DFT results

When the band of the scissor of CH2 bonded to C and N (mixed with the antisymmetric deformation of CH3 bonded to C; antisymmetric deformation of CH3 bonded to N; 3 modes per cell) at the reacting site after the step O-H* + Hf(NEtMe)4 → O-Hf(NEtMe)3* + HNEtMe on Ge(100)-(2×1), with one OH and one H on each dimer, and every OH on the same side of the row (1.3 nm² cell) is calculated with r2SCAN+rVV10 (remark: the product may have lower forms), the relative contribution of the named vibration to the band is 49 %.